First-principles data

GeIr2Se2S (space group P21) was studied in r2SCAN+rVV10, where its enthalpy of formation equals -0.51 eV/atom. Within r2SCAN+rVV10, CsGaCl₄ (space group Pnma, No. 62) is found to have an enthalpy of formation of -1.85 eV/atom. NaCo₂P₂ (space group I4/mmm, No. 139) was studied in r2SCAN, where its ρ equals 4.39 g/cm³, its ΔE vs. competing phases equals -6 meV per atom, its E_coh per atom equals 3.98 eV/atom and its density of states at the Fermi energy equals 0.34 per eV per atom. Li₈Ca₃MgF₁₆ (space group P4/nmm, No. 129) was studied in r2SCAN, from the elastic constants, where its longitudinal elastic wave velocity of the polycrystalline aggregate equals 6.76 km s⁻¹, its shear-wave speed in the polycrystal equals 3.88 km s⁻¹ and its Debye temperature θD calculated from elastic constants equals 588 K. Within r2SCAN, B2 ScCu is found to have a width of the hyperbolic energy window of 0.00 eV, a chroma of 14, a CIE L* of 68, a red–green coordinate a* of 7, a b* (yellowness/blueness) of 13 and a minimum plasma frequency over polarization directions of 5.55 eV. Within HSE06, NaScTi₂O₆ (space group Pmc2₁, No. 26) is found to have a computed minimum direct band gap of 4.60 eV and a ρ of 4.16 g/cm³. Within PBEsol, MgPdCd (space group P4/nmm, No. 129) is found to have a total magnetic moment per atom of 0.00 μ_B/atom. Within r2SCAN, CsNbF6 (space group R-3) is found to have a maximum zone-center phonon frequency without the nonanalytic correction of 667 cm-1, a position of the strongest Raman peak between 120 and 400 cm⁻¹ of 271 cm-1, a dS/dΩ of the strongest Raman line within 120–400 cm⁻¹ of 34.1 10⁻⁹ per cm and steradian, a combined scattering efficiency of all Raman peaks from 120 to 400 cm⁻¹ (longitudinal optical phonons omitted) of 55.9 10⁻⁹ per cm and steradian and a Raman area ratio A_peak/A_total (strongest peak within 120–400 cm⁻¹ over full spectrum) of 26 %.